Computed values

compound; case; method; remark; ¹¹⁵In nuclear quadrupole coupling constant (C_Q) [MHz]
amorphous-phase InGaZnO4; "In atom (bonded to 5 O; 2.93 Å from the defect) at an O vacancy (charge 0; the missing O was bonded to 1 In, 1 Ga and 2 Zn; nearest metals Zn at 1.5 Å, Ga at 2.0 Å, Zn at 2.3 Å, In at 2.9 Å and Ga at 3.3 Å)"; HSE06 on r2SCAN geometries; "such values missed their lab check, which had only other elements; a learned potential made the glass"; 246